Computed values

MnHgC4N4S4 [#82], As_S, 1 in 8
functional: MACE-MPA-0 (machine-learned potential)
remark: doubtful: it relaxed to a cell whose proportions differ from the given one's by over 8%
substitution energy: 1.07 eV